Computed values

When TaHfSe (space group P4/nmm) (spin-orbit: if heavy) is calculated with the Boltzmann equation for a metal (r2SCAN, scaled by Ziman's formula, with PBEsol's spin-orbit correction), the phonon-limited resistivity at 77 K by Ziman's formula in r2SCAN, with any correction for spin-orbit coupling is 12.16 μΩ cm.